Simulation summary

Within MACE-MPA-0 (machine-learned potential), cubic cadmium telluride is found to have a GH of 11.81 GPa, a Young's modulus (Voigt–Reuss–Hill average) of 31.65 GPa, a C11 of 41.64 GPa, a C12 of 28.63 GPa, a C44 of 17.60 GPa and a νH of 0.340. Experimentally, it has a shear modulus of 14.2 GPa, a Young's modulus of 36.52 GPa (cubic), a C11 of 53.51 GPa (zincblende, 298 K), a C12 of 36.5 GPa (zinc blende), a C44 of 20.4 GPa (cubic) and a Poisson's ratio of 0.41 (zincblende).

A neutral H_i center in monoclinic GeSi11 (space group C2) (36-site supercell) was studied in HSE06, where its calculated largest spacing between adjacent energy levels near the Fermi level equals 1.031 eV and its calculated energy separation between the highest filled and lowest empty states equals 0.000 eV.

the trigonal ordered ScIn0.5Ga0.5O3 (10-10) surface (space group P-3m1) (film thickness 11.7 Å) was studied in HSE06, where its calculated direct band gap equals 3.538 eV.

V substituting for Hf in HfGeO4 (space group I41/a) (1 in 4) was studied in TASK, where its total spin magnetic moment of the cell equals 1 μB and its largest local spin magnetic moment μ_spin equals 1.194 μB.

Within r²SCAN, a neutral Vac_Be center (site 3 of 3) in hexagonal ordered Be5Hf0.5Zr0.5 (space group P6/mmm) (36-site supercell) is found to have an average nearest-neighbor outward relaxation at the defect site of 0.014 angstrom and a maximum host-atom displacement of 0.065 angstrom.

Within r²SCAN, the tetragonal NiPd2IrGe2 (001) surface (space group P-4m2) (film thickness 12.7 Å) is found to have a vacuum work function of 4.68 eV.

Within PBE+D3, the orthorhombic ordered GaP0.5Sb0.5 (100) surface (space group Pmn2_1) (film thickness 8.3 Å) is found to have an ionization energy of 5.05 eV.

A neutral Vac_Y center (site 2 of 3) in monoclinic yttria (30-site supercell) was studied in PBE, where its average nearest-neighbor outward relaxation at the defect site equals 0.196 angstrom and its maximum host-atom displacement equals 0.388 angstrom.

orthorhombic BiSbO2Br2 (space group Imma) was studied in PBE+D3(BJ), where its calculated VBM–CBM gap equals 1.64 eV.

tetragonal LaSi2NbO8 (space group I-4m2) was studied in r²SCAN, where its volume per atom equals 11.9 A^3/atom.

MgCd4ZnSe5S (space group Pm) was studied in LDA, where its ρ equals 5.259 g/cm^3, its avg. NN distance rNN equals 2.496 angstrom, its cell length a equals 7.187 angstrom, its unit-cell parameter b equals 4.155 angstrom, its lattice parameter c equals 10.22 angstrom and its conventional unit-cell parameter β equals 90.23 deg.

The (110) surface of MgCO3 (space group Pnma) (7.0 Å film) was studied in LDA, where its ionization energy equals 6.51 eV.

Within r2SCAN+rVV10, the hexagonal NbZrN2 (11-20) surface (space group P-6m2) (film thickness 7.7 Å) is found to have a density of states within about 0.2 eV of the Fermi energy of 0.559 states/eV per atom.

A nanosheet of CrBr2Cl was studied in r²SCAN, where its net spin moment equals 0.75 μ_B/atom.

Within PBEsol, a neutral N_i center in hexagonal Al5Ni2 (space group P6_3/mmc) (28-site supercell) is found to have a density of states within about 0.4 eV of the Fermi energy of 0.342 states/eV per atom.

Within LDA, the B1 lead(II) selenide (110) surface (film thickness 4.4 Å) is found to have an ionization energy of 5.06 eV.